HSE06 on r2SCAN+rVV10 geometries gives layered hexagonal (held flat) AlN with Sr on 4.17% of the cation sites and Hf on 4.17% of the cation sites (stress-free, one quasi-random Al44Sr2Hf2N48 cell) (remark: not checked against measurements) a highest filled level relative to the wurtzite phase's (aligned at the anions) of 0.61 eV and a lowest empty level relative to the wurtzite phase's (aligned at the anions) of -0.05 eV.
HSE06 on r2SCAN+rVV10 geometries predicts that zinc blende Al0.75Sc0.25N with Zn on 2.08% of the cation sites and Hf on 2.08% of the cation sites (stress-free, one quasi-random Al34Sc12HfZnN48 cell) (remark: not checked against measurements) has a highest filled level relative to the wurtzite phase's (aligned at the anions) of 0.08 eV and a lowest empty level relative to the wurtzite phase's (aligned at the anions) of -0.96 eV.
HSE06 on r2SCAN+rVV10 geometries predicts that B1-phase Al₀.₆₇Sc₀.₃₃N with Ca occupying 4.17% and Ti occupying 4.17% of cation sites (relaxed lattice parameters and positions (zero stress), one Al₂₈Sc₁₆Ti₂Ca₂N₄₈ SQS, no configurational averaging) (remark: not checked against measurements) has a highest filled level relative to the wurtzite phase's (aligned at the anions) of 1.07 eV and a lowest empty level relative to the wurtzite phase's (aligned at the anions) of -0.62 eV.
HSE06 on r2SCAN+rVV10 geometries gives zinc blende BeO with Zn on 50% of the cation sites (stress-free, one quasi-random Be24Zn24O48 cell) (remark: not checked against measurements) a highest filled level relative to the wurtzite phase's (aligned at the anions) of 0.02 eV and a lowest empty level relative to the wurtzite phase's (aligned at the anions) of -0.09 eV.
HSE06 on r2SCAN+rVV10 geometries predicts that layered hexagonal phase of AlN containing zinc at 12.5% and tin at 12.5% of the cation sites, constrained to stay flat (relaxed lattice parameters and positions (zero stress), one Al₃₆Zn₆Sn₆N₄₈ SQS, no configurational averaging) (remark: not checked against measurements) has a highest filled level relative to the wurtzite phase's (aligned at the anions) of 0.89 eV and a lowest empty level relative to the wurtzite phase's (aligned at the anions) of 0.53 eV.